DFT results

Crystal; Symmetry; Method; Shear modulus of elasticity [GPa]; Modulus of elasticity [GPa]
La4Bi2O9; P1, triclinic; r2SCAN; 24; 63
Li2AgAsS4; I-4; r2SCAN+rVV10; 14; 37
FeCo5; Cmmm; r2SCAN; 109; 277
Zr2CO; R-3m, rhombohedral; r2SCAN; 121; 304
Co2(SeO3)(TeO3); R3; r2SCAN+U+rVV10; 27; 68
garnet-type Ca3Tm2Ge3O12; -; r2SCAN; 59; 152
Ni2Zn3Ga; P-3m1, trigonal; r2SCAN; 41; 112
KSr2TiTa3Ru8Sn4; P4/mmm; r2SCAN+rVV10; 30; 77
Ti4N5; I4/m, tetragonal; r2SCAN; 169; 409
SmRuGe; Pnma, orthorhombic; r2SCAN; 51; 134
Na2Th3Ge3; P63/mcm, hexagonal; r2SCAN+rVV10; 38; 95
Ba4Ta7O15; P4/mmm, tetragonal; r2SCAN; 115; 291